Calculated properties

When OH adsorbed on GaAs(110), with one OH on each top Ga and one H on each top As (non-dissociative adsorption, θ = 0.74 nm⁻²) is calculated with r2SCAN+rVV10 (remark: the surface is metastable, as it has a lower form; at best metastable, as a reacted form is lower in r2SCAN+rVV10; a bond of the surface opens), the shortest bond from adsorbate O to surface Ga is 1.85 Å, the shortest hydrogen bond (O-H···O, from the adsorbate's H to the acceptor) is 1.85 Å and the largest change in O-H bond length on adsorption is 0.011 Å.